Simulation summary

As2CsNa3Rb2 [R-3m, no. 166]
functional: r2SCAN+SOC
conduction-band effective mass: 0.14 m0

Al2O5Zr [Cmcm, no. 63]
functional: r²SCAN
conduction-band effective mass: 1.45 m0

Mg2GaSbN4 [Pmn21]
functional: r2SCAN+D3(BJ)
conduction-band effective mass: 0.19 m0

Ca4H3F5 [P-43m]
functional: MS2
remark: doubtful
conduction-band effective mass: 1.69 m0

InO3P [Cmc21, no. 36]
functional: HSE
conduction-band effective mass: 0.48 m0

S4Se2Sn3 [Cm, no. 8]
functional: r2SCAN+D3(BJ)
remark: doubtful
conduction-band effective mass: 0.39 m0

Al3GaPSb3 [Cm, no. 8]
functional: HSE
conduction-band effective mass: 0.13 m0

Ga3InS2SeTe [Cm, no. 8]
functional: r2SCAN+D3(BJ)
conduction-band effective mass: 0.19 m0

BaCaIP [R3m, no. 160]
functional: WC+SOC
conduction-band effective mass: 0.48 m0

KLiSe2Zn [I-4m2, no. 119]
functional: SOGGA
conduction-band effective mass: 0.18 m0

F6In2Pd [Fm-3m, no. 225]
functional: mBJ
conduction-band effective mass: 3.31 m0

Hf3S4Se2 [Cm, no. 8]
functional: rVV10
remark: doubtful
conduction-band effective mass: 0.59 m0

AlKSi [P63/mmc, no. 194]
functional: GGA-PBEsol
conduction-band effective mass: 0.34 m0

Br3SbSr3 [Pm-3m, no. 221]
functional: HSE
conduction-band effective mass: 0.40 m0

ordered In2Se2.5S0.5 [Cm, no. 8]
functional: rVV10
remark: doubtful: the gap is so narrow that the bands may be inverted
conduction-band effective mass: 0.08 m0

BiO6SbSr2 [R-3, no. 148]
functional: GGA-PBEsol
conduction-band effective mass: 0.49 m0

Bi3Rh4SbZr4 [P-43m, no. 215]
functional: GGA-PBEsol
conduction-band effective mass: 1.61 m0

Rb2NaRhI5Br [Cm]
functional: TASK
remark: doubtful
conduction-band effective mass: 1.16 m0

As2Ga4PSb [I-4, no. 82]
functional: GGA-PBEsol
conduction-band effective mass: 0.03 m0

HfNF [R-3m]
functional: GGA-PBEsol
conduction-band effective mass: 1.00 m0

YAuO2 [R-3m]
functional: EV93
conduction-band effective mass: 0.45 m0

LuNbO4 [Pban]
functional: TPSS
remark: doubtful
conduction-band effective mass: 1.46 m0

Ca3LiO4Tl [Cm, no. 8]
functional: r²SCAN
conduction-band effective mass: 0.99 m0

S3SbY [P21/m, no. 11]
functional: r2SCAN+SOC
remark: doubtful
conduction-band effective mass: 0.86 m0

AlIn2N4Sc [Cm, no. 8]
functional: r²SCAN
conduction-band effective mass: 0.21 m0

Na2HfF6 [P-62m]
functional: GGA-PBEsol
conduction-band effective mass: 0.59 m0

Al3As3Ga2Sb2 [Imm2, no. 44]
functional: GGA-PBEsol
conduction-band effective mass: 0.08 m0

AgCaLaSe3 [P21/m, no. 11]
functional: TASK
conduction-band effective mass: 0.54 m0

BrIO4Pb2Sb2 [Pm, no. 6]
functional: GGA-PBEsol
remark: doubtful
conduction-band effective mass: 0.83 m0

BiMgRb [P4/nmm, no. 129]
functional: BLYP
remark: doubtful: the gap is so narrow that the bands may be inverted
conduction-band effective mass: 0.05 m0

Ag2Cl6NaSc [R-3, no. 148]
functional: r2SCAN+D3(BJ)-ATM
remark: doubtful
conduction-band effective mass: 2.52 m0

Al3Ga2InSb6 [P3m1, no. 156]
functional: EV93
conduction-band effective mass: 0.06 m0